First-principles data

interstitial H in amorphous InGaZnO4 (cooled at 270 K/ps), mean over sites, Fermi level at the conduction band minimum, against ½H2
functional: HSE06
remark: a learned potential made the glass; not checked against measurements; some of its traps are shallow in r2SCAN, and may ionise in a larger cell
defect formation energy, q = -1: 0.39 eV

CH3C adsorbed on Mo(110)
functional: r2SCAN+rVV10//rev-vdW-DF2
remark: the same calculation in rev-vdW-DF2 missed its lab check
E_f (vs. CH4(g), H2(g)): 0.79 eV

CH3C(CH)C(CH2)CH3 on Ru(0001)
functional: r2SCAN+rVV10//rev-vdW-DF2
remark: the same calculation in rev-vdW-DF2 missed its lab check
E_f (vs. CH4(g), H2(g)): 3.82 eV

RhF on I/Rh(111) at an I precoverage of 4.0 atoms/nm², 1.01 nm² of surface per periodic cell
functional: RPBE//rev-vdW-DF2
remark: the same calculation in rev-vdW-DF2 missed its lab check on clean surfaces
E_form (ref. Rh(s), HF(g), H2(g)): 1.20 eV
ΔΔE_ads vs. clean surface (positive = weaker binding): 0.20 eV